{"compound": "4H-silicon carbide", "space_group": "No. 186", "system": "H_i-N_i, lowest formation energy configuration for each q", "method": "r²SCAN", "remark": "not checked against measurements", "lowest principal value of the defect elastic dipole, q = +1, Fermi energy at the valence-band maximum (expansion positive) [eV]": 7.5, "middle eigenvalue of the elastic dipole tensor, charge state +1, EF at the valence band maximum (positive for lattice expansion) [eV]": 12.5, "maximum principal elastic dipole, charge +1, EF − E_VBM = 0 (positive for expansion) [eV]": 31.9}
{"compound": "θ-alumina", "space_group": "No. 12", "system": "Ga_Al-V_Al, ground-state configuration along the migration path", "method": "HSE", "remark": "a rival form or path lies close; not checked against measurements", "lowest principal value of the defect elastic dipole, q = -3, Fermi energy at the valence-band maximum (expansion positive) [eV]": -5.6, "middle eigenvalue of the elastic dipole tensor, charge state -3, EF at the valence band maximum (positive for lattice expansion) [eV]": 9.3, "maximum principal elastic dipole, charge -3, EF − E_VBM = 0 (positive for expansion) [eV]": 14.5}
{"compound": "wurtzite aluminum nitride", "system": "point defect Ge_N, lowest formation energy configuration for each q", "method": "DD-r2SCAN", "remark": "not checked against measurements", "lowest principal value of the defect elastic dipole, q = +1, Fermi energy at the valence-band maximum (expansion positive) [eV]": 18.4, "middle eigenvalue of the elastic dipole tensor, charge state +1, EF at the valence band maximum (positive for lattice expansion) [eV]": 24.1, "maximum principal elastic dipole, charge +1, EF − E_VBM = 0 (positive for expansion) [eV]": 26.9}
{"compound": "monoclinic hafnium oxide", "system": "C_O-H_i, lowest formation energy configuration for each q", "method": "r²SCAN", "remark": "not checked against measurements", "lowest principal value of the defect elastic dipole, q = +3, Fermi energy at the valence-band maximum (expansion positive) [eV]": -1.2, "middle eigenvalue of the elastic dipole tensor, charge state +3, EF at the valence band maximum (positive for lattice expansion) [eV]": 8.7, "maximum principal elastic dipole, charge +3, EF − E_VBM = 0 (positive for expansion) [eV]": 14.5}
{"compound": "β-Si3N4", "space_group": "P63/m", "system": "Au on Si's site, in its lowest form at each charge", "method": "DD-r2SCAN", "remark": "the supercell may bias an open shell's anisotropy; not checked against measurements", "lowest principal value of the defect elastic dipole, q = -2, Fermi energy at the valence-band maximum (expansion positive) [eV]": 15.0, "middle eigenvalue of the elastic dipole tensor, charge state -2, EF at the valence band maximum (positive for lattice expansion) [eV]": 28.6, "maximum principal elastic dipole, charge -2, EF − E_VBM = 0 (positive for expansion) [eV]": 31.4}
{"compound": "wurtzite gallium nitride", "space_group": "No. 186", "system": "point defect As_N, lowest formation energy configuration for each q", "method": "r²SCAN", "remark": "not checked against measurements", "lowest principal value of the defect elastic dipole, q = +1, Fermi energy at the valence-band maximum (expansion positive) [eV]": 17.4, "middle eigenvalue of the elastic dipole tensor, charge state +1, EF at the valence band maximum (positive for lattice expansion) [eV]": 22.4, "maximum principal elastic dipole, charge +1, EF − E_VBM = 0 (positive for expansion) [eV]": 23.8}
{"compound": "diamond (carbon)", "system": "point defect Zr_i, ground-state configuration along the migration path", "method": "DD-r2SCAN", "remark": "depends on the cell's size; the same calculation in r2SCAN missed its lab check", "lowest eigenvalue of the elastic dipole tensor in charge state 0 (positive for lattice expansion) [eV]": 54.1, "P2 (q = 0), elastic dipole tensor eigenvalue with P1 ≤ P2 ≤ P3 (positive for expansion) [eV]": 63.8, "largest principal value of the elastic dipole tensor in charge state 0 (positive for lattice expansion) [eV]": 125.4}
{"compound": "c-silicon", "system": "point defect Mn_Si, lowest formation energy configuration for each q", "method": "DD-r2SCAN", "lowest eigenvalue of the elastic dipole tensor in charge state 0 (positive for lattice expansion) [eV]": 0.2, "P2 (q = 0), elastic dipole tensor eigenvalue with P1 ≤ P2 ≤ P3 (positive for expansion) [eV]": 0.2, "largest principal value of the elastic dipole tensor in charge state 0 (positive for lattice expansion) [eV]": 7.7}
{"compound": "monoclinic gallium oxide", "system": "point defect Ca_i, ground-state configuration along the migration path", "method": "HSE", "remark": "a rival form or path lies close; not checked against measurements", "lowest principal value of the defect elastic dipole, q = +2, Fermi energy at the valence-band maximum (expansion positive) [eV]": 15.1, "middle eigenvalue of the elastic dipole tensor, charge state +2, EF at the valence band maximum (positive for lattice expansion) [eV]": 18.0, "maximum principal elastic dipole, charge +2, EF − E_VBM = 0 (positive for expansion) [eV]": 32.4}
{"compound": "A-type lanthanum oxide", "system": "point defect Cr_La, lowest formation energy configuration for each q", "method": "DD-r2SCAN", "remark": "the supercell may bias an open shell's anisotropy; not checked against measurements", "lowest principal value of the defect elastic dipole, q = +1, Fermi energy at the valence-band maximum (expansion positive) [eV]": -8.9, "middle eigenvalue of the elastic dipole tensor, charge state +1, EF at the valence band maximum (positive for lattice expansion) [eV]": -8.9, "maximum principal elastic dipole, charge +1, EF − E_VBM = 0 (positive for expansion) [eV]": 3.0}
{"compound": "HfZrO4 (HZO)", "space_group": "No. 7", "system": "Ga_Hf-V_O, ordered alloy, ground-state structure in each charge state", "method": "DD-r2SCAN", "remark": "not checked against measurements", "lowest principal value of the defect elastic dipole, q = +1, Fermi energy at the valence-band maximum (expansion positive) [eV]": -8.5, "middle eigenvalue of the elastic dipole tensor, charge state +1, EF at the valence band maximum (positive for lattice expansion) [eV]": -4.3, "maximum principal elastic dipole, charge +1, EF − E_VBM = 0 (positive for expansion) [eV]": -1.8}
{"compound": "c-indium oxide", "system": "point defect N_i, lowest formation energy configuration for each q", "method": "HSE", "remark": "the supercell may bias an open shell's anisotropy; not checked against measurements", "lowest principal value of the defect elastic dipole, q = +2, Fermi energy at the valence-band maximum (expansion positive) [eV]": 7.2, "middle eigenvalue of the elastic dipole tensor, charge state +2, EF at the valence band maximum (positive for lattice expansion) [eV]": 13.8, "maximum principal elastic dipole, charge +2, EF − E_VBM = 0 (positive for expansion) [eV]": 19.4}
{"compound": "InGaZnO4 (IGZO)", "space_group": "No. 10", "system": "H_i-O_i, cation-ordered supercell, global-minimum configuration found per charge state", "method": "HSE", "remark": "not checked against measurements", "lowest principal value of the defect elastic dipole, q = +1, Fermi energy at the valence-band maximum (expansion positive) [eV]": 9.4, "middle eigenvalue of the elastic dipole tensor, charge state +1, EF at the valence band maximum (positive for lattice expansion) [eV]": 14.5, "maximum principal elastic dipole, charge +1, EF − E_VBM = 0 (positive for expansion) [eV]": 22.7}